crystal	symmetry	case	functional	remark	result
Ge1 Pt4 Si3	Pm	uniaxial strain ε = +2% along [100]	PET-OMAD-S (machine-learned potential)	-	energy relative to the unstrained cell 2.138 meV/atom; uniaxial stress, positive in tension 2.297 GPa
MgNiH2	P4/mmm	+3% biaxial strain in the (001) plane	DFT (PBEsol)	doubtful	energy relative to the unstrained cell 11.36 meV/atom; mean in-plane stress, positive in tension 7.460 GPa
Pt3NiGe2Si2	Pm	-3% biaxial strain in the (001) plane	SevenNet-l3i5 (machine-learned potential)	-	energy relative to the unstrained cell 12.44 meV/atom; mean in-plane stress, positive in tension -4.407 GPa
Al3 As2 Ga3 P4	Pmm2	under uniaxial strain of +2% in the [010] direction, other dimensions fixed	DFT (PBE)	-	energy relative to the unstrained cell 3.735 meV/atom; uniaxial stress, positive in tension 2.771 GPa